LAK on r2SCAN geometries gives a Zn atom (bonded to 4 O; 2.26 Å from the defect) at interstitial H (charge -1; as H on metal; nearest metals Zn at 1.8 Å, In at 1.9 Å, Zn at 2.3 Å, Zn at 2.9 Å and In at 3.5 Å) in a-In-Zn-O (cation ratio In:Zn = 2:1) (remark: such values missed their lab check; a learned potential made the glass; usually not the lowest form at this charge) a quadrupole coupling C_Q of ⁶⁷Zn of 26.7 MHz.
r2SCAN+rVV10 gives polar o-Hf0.5Zr0.5O2 with 6.25% of the cations replaced by Mg and 3.12% of the O sites left vacant as compensation ((111)-oriented film at +2% biaxial strain, single Hf15Zr15Mg2O62 special quasirandom structure, lowest unconstrained polarization-switching path found for 32 formula units) (remark: not checked against measurements) a switching barrier of 13.6 meV per formula unit.
r2SCAN+rVV10 predicts that anatase TiO2 with 1 Zn for Ti and 2 interstitial H in 16 formula units (lowest arrangement found, stress-free) (remark: this method missed its lab check; the rutile cell can't hold a distortion that may lower it; these methods wrongly put other TiO2 phases below rutile) has an energy relative to the rutile phase of 25.9 meV per formula unit.
r2SCAN+rVV10 gives the band of the symmetric Si-C stretch of CH3 bonded to Si (mixed with the motion of the slab's own bonds; one mode per cell) at the reacting site after the step SiMe3(NMe2) → SiMe3* + NMe2* on bare α-quartz SiO2(0001), closed by siloxane bridges (1.4 nm² cell) (remark: the product may have lower forms; less sure, as it couples to atoms that were held) a share of the named motion in the band of 68 %.
optB88-vdW//rev-vdW-DF2 gives CHC* → C2* + H* on Si/Ti-terminated Ti5Si3(0001) (remark: the same calculation in rev-vdW-DF2 missed its lab check; the program warned about an electronic state) an activation barrier from the adsorbed reactant of 1.35 eV.
HSE06 ΔSCF on r2SCAN+rVV10 geometries gives a surface N atom (bonded to 3 Al, and to N of the adsorbate; 0.1 Å below the adsorbate-free surface's top heavy atom) beside intact adsorbed N2O on clean AlN(10-10) slab (surface coverage 1.08 nm⁻²) (remark: its lab check passed, but had no case like this) a core-level N 1s binding energy (from the vacuum level of the adsorbate-free surface, calibrated to one measured line) of 402.63 eV and a core-level N 1s binding-energy shift (relative to the substrate's own line) of 1.51 eV.
LAK on r2SCAN geometries predicts that an O atom (bonded to 4 In; 3.82 Å from the defect) at interstitial H (charge +1; as a hydroxyl; nearest metals In at 2.4 Å, In at 2.6 Å, In at 2.7 Å, In at 2.9 Å and In at 3.0 Å) in In2O3 in the amorphous state (remark: such values missed their lab check; a learned potential made the glass) has a quadrupole coupling C_Q of ¹⁷O of 1.58 MHz.
HSE06 ΔSCF on r2SCAN+rVV10 geometries gives an O atom (in HO2; bonded to H and O; accepting an H bond from O, donating an H bond to N) of the adsorbed product of the step NH2* + H2O2 → OOH* + NH3 on a-Si2N2O with 1.7 NH2/nm², 3.4 OH/nm² and 3.4 NH/nm² (surface coverage 0.85 nm⁻²) (remark: not checked against measurements; one small patch, and a learned potential made the glass; the surface is metastable, as it has a lower form; the product may have lower forms; less sure, as electrons probably drifted into a level that the hole pulls down) a core-level O 1s binding-energy shift (relative to O bonded to H and O in gaseous H2O2) of -2.16 eV.
PBEsol on r2SCAN geometries gives solute Os atoms in Ni2Al3 [No. 164] (chemical-potential range limited by precipitation of the pure elements or by vacancies forming spontaneously, without other compounds as competing phases) (remark: the same calculation in r2SCAN missed its lab check) an equilibrium activation energy of diffusion by Ni vacancies, from its most stable site (Ni-rich) of 4.86 eV and an equilibrium activation energy of diffusion by Ni vacancies, from its most stable site (Al-rich) of 3.30 eV.
DFT-r2SCAN gives an O atom (bonded to 2 Ga and 1 Zn; 2.65 Å from the defect) at an O vacancy holding one H (charge -1; as H on metal; the missing O was bonded to 3 Ga; nearest metals Ga at 1.5 Å, Ga at 1.7 Å, Ga at 2.1 Å, Zn at 3.6 Å and Ga at 3.6 Å) in a-Ga-Zn-O (cation ratio Ga:Zn = 2:1) (remark: such values missed their lab check; a learned potential made the glass; metals trap two of the electrons) a quadrupole coupling C_Q of ¹⁷O of 5.42 MHz and a field-gradient asymmetry η of 0.27.
DFT-HSE06 predicts that Ag on Si's site in 3C-SiC [F-43m] (3C polytype, charge -1, spin 1, about C3v symmetry, nucleus: C with 4 Si at 1.87 to 1.90 Å, 2.92 Å from the atom with the most spin, mean of 6 alike) has an isotropic ¹³C hyperfine coupling a of 8.19 MHz, an axial ¹³C hyperfine coupling b (A∥ = a + 2b) of 1.88 MHz, a net spin on the atom (in its Voronoi cell) of 0.034 electrons, a net s spin on the atom (in its PAW sphere) of 0.003 electrons and a net p spin on the atom (in its PAW sphere) of 0.019 electrons.
DFT-r2SCAN gives layered hexagonal AlN co-doped with 8.33 cat% Ca and 8.33 cat% Ti, held flat (wz (0001) in-plane lattice, ε_∥ = +1%, 1 SQS, Al40Ca4Ti4N48) (remark: not checked against measurements) a lattice constant a of 3.216 Å and a lattice constant c of 4.435 Å.
LAK on r2SCAN geometries predicts that Zn-doped SiGe (F-43m, 3.7×10²⁰ cm⁻³, 1.56% of Si sites substituted) (ordered alloy phase, periodic dopants in the neutral charge state, undoped r2SCAN lattice vectors, spin-orbit effects omitted) (remark: not checked against measurements) has a Fermi level below the valence band edge (undoped host with as many holes in jellium) of 0.289 eV.
DFT-r2SCAN predicts that Ag on Si's site in Ti3SiC2 [P63/mmc] (remark: not checked against measurements) has a solution energy (against bulk Ag and bulk Si) of 1.58 eV.
DFT-r2SCAN predicts that Ti_Ga at the Ga core of the Lomer edge dislocation in gallium(III) arsenide (GaAs) [No. 216] (Burgers vector 1/2⟨110⟩, line along ⟨110⟩, glide plane (001), core structure: 5/7 ring, one defect per 16.0 Å of line) (remark: this method missed its lab check in Si; may be much too strong, as the cell's other dislocations add to the shear; the crystal between the cell's cores is strongly sheared) has a binding energy to the dislocation (positive if they attract, charge +1) of 0.68 eV.
optB88-vdW//rev-vdW-DF2 predicts that the reaction SiClF2* → SiF2* + Cl* on Si-terminated HfSi(210) (axes b < c < a) (remark: the same calculation in rev-vdW-DF2 missed its lab check) has an activation barrier from the adsorbed reactant of 0.07 eV.